Calculated properties

Na3BaSr2BiAs2 [Amm2]
functional: HSE06 hybrid DFT
calculated direct gap Eg^dir: 1.16 eV
calculated energy gap including spin-orbit interaction: 0.89 eV
calculated minimum direct band gap with spin-orbit coupling: 0.89 eV

C8H16CuIN2 [C2221]
functional: HSE06 hybrid DFT
calculated direct gap Eg^dir: 4.32 eV
calculated energy gap including spin-orbit interaction: 4.27 eV
calculated minimum direct band gap with spin-orbit coupling: 4.29 eV